Calculated properties

Co2NiCuAl4 (Amm2)
functional: r2SCAN
incompressibility: 176 GPa

Mn₄WTi₅ (P4/mmm), at 4 GPa
functional: r2SCAN
incompressibility: 211 GPa

Rh₂B₃ (P6₃/mmc)
functional: PBEsol
incompressibility: 277 GPa

Hf6ZnBi2 (P-62m)
functional: PET-MAD-S 1.6 (machine-learned potential)
incompressibility: 107 GPa

BiInTi₆ (Pm3̄)
functional: PBEsol
incompressibility: 118 GPa

AlAuBa (Pnma)
functional: MACE-MPA-0 (machine-learned potential)
incompressibility: 29 GPa

Pd₄Pt₃Fe₄Mn (Pmmm)
functional: r2SCAN
remark: not the ground state
incompressibility: 190 GPa

C₄Br₄S₃ (P1̄), on the lattice of C4Cl4S3
functional: r2SCAN+D3(BJ)
incompressibility: 22 GPa

In₂Pu (P6/mmm)
functional: SevenNet-l3i5 (machine-learned potential)
remark: not the ground state
incompressibility: 263 GPa

Au4Ag (I4/m)
functional: EAM (force field)
incompressibility: 157 GPa

Ta₃HfCN₂ (Imm2)
functional: PET-OMAD-S (machine-learned potential)
incompressibility: 272 GPa

MoZr₂Hg (P4/mmm)
functional: PET-OMat-S (machine-learned potential)
incompressibility: 103 GPa